Simulation summary

Calculations on the Cu-S pair (Cu_i–S_O) in monoclinic HfO2 (charge +1, on the O site with 3 Hf at 2.04 to 2.14 Å, atom: Cu with 4 O at 1.99 to 2.56 Å, 1 S at 2.20 Å and 3 Hf at 2.60 to 2.78 Å, part of the defect) with r²SCAN ΔSCF (remark: such values missed their lab check, which had only other elements) yield a Cu 2p XPS chemical shift vs. Cu on the Hf site (q = -3) of 3.33 eV, a Cu 2p BE shift due to initial-state effects, relative to the Cu-on-Hf defect at q = -3 of 3.75 eV and a Cu 2p XPS shift due to final-state effects (referenced to copper substituting for hafnium in the -3 charge state) of -0.42 eV.